First-principles data

Calculations on orthorhombic zinc tin nitride (Pna2₁) with r2SCAN+D3(BJ) yield a relative energy E_rel (reference: R3m structure) of -121.0 meV/atom. With HSE06, we obtain for Cd₂InVAs₄ (I4̄) ((001) biaxial strain, ε_∥ = +1.5%, ε_⊥ = 0) (remark: doubtful: the k-points may have missed a band edge, or a crossing of bands) a calculated smallest direct gap of 0.945 eV. With GGA-PBEsol, we obtain for cesium silver bismuth chloride (Cs₂AgBiCl₆) (P4/mmm) (ordered, space group P4/mmm, 67% unlike pairs) an energy relative to the ordered Fm3̄m structure of 36.80 meV/atom. With GGA-PBEsol, we obtain for Sn3Si3C4Ge2 (Cm) an electronic density of states near the Fermi level (within about 0.4 eV) of 0.185 states/eV per atom. With r2SCAN+D3(BJ), we obtain for Zr₂TaS₅Te (Cm) (ε_biax = +0.5% in the (001) plane) an electronic density of states near the Fermi level (within about 0.2 eV) of 0.384 states/eV per atom, a strain energy of 0.510 meV/atom and a ⟨σ_∥⟩ (tension positive) of 0.718 GPa. With GGA-PBEsol, we obtain for MnFe₃Co₃Pt (P4mm) (ε_biax = -1% in the (001) plane) (remark: not the ground state) an electronic density of states near the Fermi level (within about 0.2 eV) of 1.140 states/eV per atom, an electron spin polarization in an energy window around E_F of 1.54 %, a largest single-site spin moment (m_max) of 2.917 μB, a magnetocrystalline anisotropy energy (MAE, easy axis positive) of 0.589 meV/atom, a magnetocrystalline anisotropy energy per unit volume (positive values favor an easy axis) of 8.203 MJ/m³ and an orbital moment m_orb of the most strongly magnetic element of 0.095 μB. Calculations on Ti₄VIn₃ (I4/mmm) (+3% strain applied along the [100] axis) with PET-OMAD-S (machine-learned potential) yield a uniaxial stress (+ tensile, − compressive) of 1.332 GPa. Calculations on InB₆As₇ (R3) with SCAN yield a calculated E_g of 1.44 eV.